Calculated properties

According to DFT-PBEsol, NaAlHf2O6 [R3] has a C44 of 85.57 GPa, a largest normal-mode wavenumber at the simulation cell's Brillouin-zone center of 792.1 cm⁻¹, a Poisson's ratio (Voigt–Reuss–Hill average) of 0.270, an isotropic aggregate VP of 6.114 km/s, a transverse elastic wave velocity in the polycrystal of 3.433 km/s and a θD from the mean sound velocity of 504.6 K. At the DFT-PBEsol level, RuGaGe [F-43m] shows a C44 of 27.36 GPa, a polarization-averaged intraband plasma energy of 6.937 eV, a ρ0λ averaged over transport directions of 7.936 10⁻¹⁶ Ω m², a Poisson's ratio (Voigt–Reuss–Hill average) of 0.427, an isotropic aggregate VP of 4.574 km/s and a transverse elastic wave velocity in the polycrystal of 1.631 km/s. At the DFT-PBEsol level, CaMgBiH [P4/nmm] shows a C44 of 28.06 GPa, a Poisson's ratio (Voigt–Reuss–Hill average) of 0.228, an isotropic aggregate VP of 3.737 km/s, a transverse elastic wave velocity in the polycrystal of 2.219 km/s and a θD from the mean sound velocity of 264.0 K. According to DFT-PBEsol, K₂SnH₆ [Fm-3m] has a C44 of 9.96 GPa, a Poisson's ratio (Voigt–Reuss–Hill average) of 0.272, an isotropic aggregate VP of 3.297 km/s, a transverse elastic wave velocity in the polycrystal of 1.845 km/s and a θD from the mean sound velocity of 250.4 K. At the PET-MAD-S 1.6 (machine-learned potential) level, CdHg₃S₃Te [R3m] shows a C44 of 11.72 GPa, a largest normal-mode wavenumber at the simulation cell's Brillouin-zone center of 252.4 cm⁻¹, a Poisson's ratio (Voigt–Reuss–Hill average) of 0.381, an isotropic aggregate VP of 3.102 km/s, a transverse elastic wave velocity in the polycrystal of 1.362 km/s and a θD from the mean sound velocity of 150.4 K. According to MACE-MPA-0 (machine-learned potential), Ti₂MoVN₄ [P3m1] has a C44 of 131.0 GPa, a Poisson's ratio (Voigt–Reuss–Hill average) of 0.296, an isotropic aggregate VP of 9.458 km/s, a transverse elastic wave velocity in the polycrystal of 5.094 km/s and a θD from the mean sound velocity of 795.5 K. At the MACE-MPA-0 (machine-learned potential) level, RhCuAl₂ [P6₃mc] shows a C44 of 38.60 GPa, a Poisson's ratio (Voigt–Reuss–Hill average) of 0.321, an isotropic aggregate VP of 5.873 km/s, a transverse elastic wave velocity in the polycrystal of 3.015 km/s and a θD from the mean sound velocity of 411.8 K. According to DFT (r2SCAN), Ba₂P [Fm-3m] has a C44 of 8.31 GPa, a Poisson's ratio (Voigt–Reuss–Hill average) of 0.319, an isotropic aggregate VP of 3.327 km/s, a transverse elastic wave velocity in the polycrystal of 1.715 km/s and a θD from the mean sound velocity of 170.5 K. According to PET-OMat-S (machine-learned potential), BaLaPd₂Sb₂ [P-3m1] has a C44 of 21.01 GPa, a Poisson's ratio (Voigt–Reuss–Hill average) of 0.352, an isotropic aggregate VP of 3.515 km/s, a transverse elastic wave velocity in the polycrystal of 1.679 km/s and a θD from the mean sound velocity of 184.5 K. At the SevenNet-l3i5 (machine-learned potential) level, CaInFeF₆ [P312] shows a C44 of 8.00 GPa, a Poisson's ratio (Voigt–Reuss–Hill average) of 0.346, an isotropic aggregate VP of 3.471 km/s, a transverse elastic wave velocity in the polycrystal of 1.684 km/s and a θD from the mean sound velocity of 213.4 K. At the MACE-MPA-0 (machine-learned potential) level, Nb2Mn3Si [R-3m] shows a C44 of 64.57 GPa, a Poisson's ratio (Voigt–Reuss–Hill average) of 0.324, an isotropic aggregate VP of 6.031 km/s, a transverse elastic wave velocity in the polycrystal of 3.076 km/s and a θD from the mean sound velocity of 431.2 K. At the PBEsol+D3 level, LiSr₂NSe [P4/mmm] shows a C44 of 33.51 GPa, a Poisson's ratio (Voigt–Reuss–Hill average) of 0.203, an isotropic aggregate VP of 5.175 km/s, a transverse elastic wave velocity in the polycrystal of 3.159 km/s and a θD from the mean sound velocity of 377.6 K. At the DFT-PBEsol level, Al4B2As3Sb3 [P3m1] shows a C44 of 29.66 GPa, a Poisson's ratio (Voigt–Reuss–Hill average) of 0.303, an empirically estimated Vickers hardness of 4.452 GPa, an isotropic aggregate VP of 4.885 km/s, a transverse elastic wave velocity in the polycrystal of 2.595 km/s and a θD from the mean sound velocity of 304.7 K. At the SevenNet-0 (machine-learned potential) level, Sn₂SiGeO₈ [I-4m2] shows a C44 of 67.22 GPa, a Poisson's ratio (Voigt–Reuss–Hill average) of 0.315, an isotropic aggregate VP of 7.159 km/s, a transverse elastic wave velocity in the polycrystal of 3.723 km/s and a θD from the mean sound velocity of 549.4 K. At the PET-OMAD-S (machine-learned potential) level, AuPd₂Sn₂Sb [R-3m] shows a C44 of 9.46 GPa, a Poisson's ratio (Voigt–Reuss–Hill average) of 0.459, an isotropic aggregate VP of 3.150 km/s, a transverse elastic wave velocity in the polycrystal of 0.868 km/s and a θD from the mean sound velocity of 106.3 K. According to PET-OMAD-S (machine-learned potential), Zr₂PtPdGa₂ [P-6m2] has a C44 of 40.46 GPa, a Poisson's ratio (Voigt–Reuss–Hill average) of 0.338, an isotropic aggregate VP of 4.347 km/s, a transverse elastic wave velocity in the polycrystal of 2.153 km/s and a θD from the mean sound velocity of 281.5 K. According to SevenNet-l3i5 (machine-learned potential), Sr₅CaMg₂Ag₄ [I4/mmm] has a C44 of 14.08 GPa, a Poisson's ratio (Voigt–Reuss–Hill average) of 0.278, an isotropic aggregate VP of 3.161 km/s, a transverse elastic wave velocity in the polycrystal of 1.754 km/s and a θD from the mean sound velocity of 182.6 K. At the SevenNet-l3i5 (machine-learned potential) level, BaSnF4 [P4/mmm] shows a C44 of 14.48 GPa, a Poisson's ratio (Voigt–Reuss–Hill average) of 0.348, an isotropic aggregate VP of 4.218 km/s, a transverse elastic wave velocity in the polycrystal of 2.038 km/s and a θD from the mean sound velocity of 257.1 K. According to MACE-MPA-0+D3(BJ) (machine-learned potential), CaLa₂ZrO₆ [R3] has a C44 of 50.61 GPa, a Poisson's ratio (Voigt–Reuss–Hill average) of 0.294, an isotropic aggregate VP of 5.705 km/s, a transverse elastic wave velocity in the polycrystal of 3.079 km/s and a θD from the mean sound velocity of 413.5 K. According to HSEsol, LiBa₂CuO₄ [P4/mmm] has a C44 of 51.82 GPa, a largest normal-mode wavenumber at the simulation cell's Brillouin-zone center of 581.8 cm⁻¹, a Poisson's ratio (Voigt–Reuss–Hill average) of 0.326, an isotropic aggregate VP of 5.040 km/s, a transverse elastic wave velocity in the polycrystal of 2.561 km/s and a θD from the mean sound velocity of 349.0 K. At the PET-OMat-S (machine-learned potential) level, SrMgNI [P-6m2] shows a C44 of 14.47 GPa, a Poisson's ratio (Voigt–Reuss–Hill average) of 0.316, an isotropic aggregate VP of 4.051 km/s, a transverse elastic wave velocity in the polycrystal of 2.103 km/s and a θD from the mean sound velocity of 248.8 K. According to MACE-MPA-0+D3(BJ) (machine-learned potential), InGa₅Bi₆ [P3m1] has a C44 of 13.50 GPa, a Poisson's ratio (Voigt–Reuss–Hill average) of 0.356, an isotropic aggregate VP of 3.093 km/s, a transverse elastic wave velocity in the polycrystal of 1.463 km/s and a θD from the mean sound velocity of 154.0 K. According to PET-OMat-S (machine-learned potential), KTlS₂ [P-6m2] has a C44 of 6.71 GPa, a Poisson's ratio (Voigt–Reuss–Hill average) of 0.335, an isotropic aggregate VP of 2.507 km/s, a transverse elastic wave velocity in the polycrystal of 1.248 km/s and a θD from the mean sound velocity of 132.3 K. According to DFT-PBEsol, Mg₂CdHg₄Se₇ [R3m] has a C44 of 12.47 GPa, a Poisson's ratio (Voigt–Reuss–Hill average) of 0.369, an isotropic aggregate VP of 3.276 km/s, a transverse elastic wave velocity in the polycrystal of 1.493 km/s and a θD from the mean sound velocity of 165.1 K. At the PET-OMAD-S (machine-learned potential) level, ordered BaGa₀.₅Al₀.₅ [R3m] shows a C44 of 32.29 GPa and a Poisson's ratio (Voigt–Reuss–Hill average) of 0.050. According to MACE-MPA-0 (machine-learned potential), BaIrNiAu [R3m] has a C44 of 10.79 GPa and a Poisson's ratio (Voigt–Reuss–Hill average) of 0.330. According to SevenNet-l3i5 (machine-learned potential), Li₂PbF₆ [P-31m] has a C44 of 33.39 GPa, a Poisson's ratio (Voigt–Reuss–Hill average) of 0.261, an isotropic aggregate VP of 4.072 km/s, a transverse elastic wave velocity in the polycrystal of 2.317 km/s and a θD from the mean sound velocity of 335.3 K. According to MACE-MPA-0 (machine-learned potential), YNiHgSi₂ [I-4m2] has a C44 of 37.50 GPa, a Poisson's ratio (Voigt–Reuss–Hill average) of 0.326, an isotropic aggregate VP of 4.475 km/s, a transverse elastic wave velocity in the polycrystal of 2.275 km/s and a θD from the mean sound velocity of 291.5 K. According to hybrid DFT (HSE06), TaNbSi₃C₅ [P3m1] has a C44 of 71.31 GPa, a Poisson's ratio (Voigt–Reuss–Hill average) of 0.276, an isotropic aggregate VP of 7.899 km/s, a transverse elastic wave velocity in the polycrystal of 4.393 km/s and a θD from the mean sound velocity of 639.0 K. According to PET-OMat-S (machine-learned potential), Co₂ZnGe₂ [P-3m1] has a C44 of 46.49 GPa, a Poisson's ratio (Voigt–Reuss–Hill average) of 0.311, an isotropic aggregate VP of 5.175 km/s, a transverse elastic wave velocity in the polycrystal of 2.709 km/s and a θD from the mean sound velocity of 376.6 K. At the PET-OMAD-S (machine-learned potential) level, InGaAl₂O₆ [R-3] shows a C44 of 57.71 GPa, a Poisson's ratio (Voigt–Reuss–Hill average) of 0.276, an isotropic aggregate VP of 7.397 km/s, a transverse elastic wave velocity in the polycrystal of 4.112 km/s and a θD from the mean sound velocity of 620.6 K. At the SevenNet-0 (machine-learned potential) level, Sr3CaLi2 [P4/mmm] shows a C44 of 7.46 GPa, a Poisson's ratio (Voigt–Reuss–Hill average) of 0.276, an isotropic aggregate VP of 3.016 km/s, a transverse elastic wave velocity in the polycrystal of 1.677 km/s and a θD from the mean sound velocity of 160.4 K.